Calculations on Zr$_2$CuAs$_4$ in No. 115 ((001)-plane biaxial strain: -1.5%) with r2SCAN meta-GGA yield an a-axis length of 3.709 Å, a length of lattice vector c of 9.325 Å, a mass density of 7.064 g cm⁻³, a mean nearest-neighbour distance of 2.576 Å, a shortest Cu–neighbor distance in the first coordination shell of 2.391 Å and a first-shell Cu bond distance (max.) of 2.391 Å.